First-principles data

At the DFT (PBE) level, a (0001)-oriented β-tritin tetranitride surface (3.5 Å thin film) shows a ⟨dNN⟩ of 2.037 Å, a film thickness (nucleus to nucleus) of 3.034 Å and a shortest nearest-neighbor distance of 2.023 Å.
According to DFT (PBE), a (001)-oriented Ag₂Ni₃Sn₂ surface in #12 (15.2 Å thin film) has a ⟨dNN⟩ of 2.565 Å, a film thickness (nucleus to nucleus) of 13.39 Å and a shortest nearest-neighbor distance of 2.460 Å.
At the DFT (PBEsol) level, a (100)-oriented Sc₂Ni₂In surface in #127 (3.5 Å thin film) shows a ⟨dNN⟩ of 2.462 Å, a film thickness (nucleus to nucleus) of 2.366 Å and a shortest nearest-neighbor distance of 2.440 Å.
According to DFT (PBEsol), a (112̄0) slab of germanium(II) sulfide (GeS) in #160 (7.5 Å thin film) has a ⟨dNN⟩ of 2.437 Å, a film thickness (nucleus to nucleus) of 5.626 Å and a shortest nearest-neighbor distance of 2.409 Å.
According to DFT (PBE), a (100)-oriented LiCoAs surface in #129 (7.5 Å thin film) has a ⟨dNN⟩ of 2.412 Å, a film thickness (nucleus to nucleus) of 5.988 Å and a shortest nearest-neighbor distance of 2.249 Å.
At the DFT (PBE) level, the (001) surface of galena (PbS) in Fm-3m (12.0 Å film) shows a ⟨dNN⟩ of 2.745 Å, a film thickness (nucleus to nucleus) of 8.943 Å and a shortest nearest-neighbor distance of 2.739 Å.
According to DFT (PBEsol), a (001)-oriented α-Sr₂CrO₄ surface (18.8 Å thin film) has a ⟨dNN⟩ of 2.081 Å, a film thickness (nucleus to nucleus) of 16.43 Å and a shortest nearest-neighbor distance of 1.876 Å.
At the DFT (PBE) level, a (112̄0)-oriented Ga₂NAs surface in #156 (7.3 Å thin film) shows a ⟨dNN⟩ of 2.054 Å, a film thickness (nucleus to nucleus) of 6.713 Å and a shortest nearest-neighbor distance of 1.883 Å.